* CsHgBrCl2 [P21/m]: r2SCAN average nearest-neighbor distance for chlorine atoms 2.504 angstrom
* FrPtClF5 [No. 8]: PBEsol average nearest-neighbor distance for chlorine atoms 2.231 angstrom
* RbAlBr5Cl [No. 1]: r2SCAN average nearest-neighbor distance for chlorine atoms 2.137 angstrom
* CaMnCl6 [No. 5]: r2SCAN+rVV10 average nearest-neighbor distance for chlorine atoms 2.283 angstrom
* B4Se4ClF3 [No. 38]: HSE06+D3 average nearest-neighbor distance for chlorine atoms 1.716 angstrom
* K2HgCl4 [No. 12]: r2SCAN average nearest-neighbor distance for chlorine atoms 2.675 angstrom
* TlGaCl5F [No. 1]: r2SCAN average nearest-neighbor distance for chlorine atoms 2.388 angstrom
* RbVOBrCl3 [No. 1]: PBEsol average nearest-neighbor distance for chlorine atoms 2.265 angstrom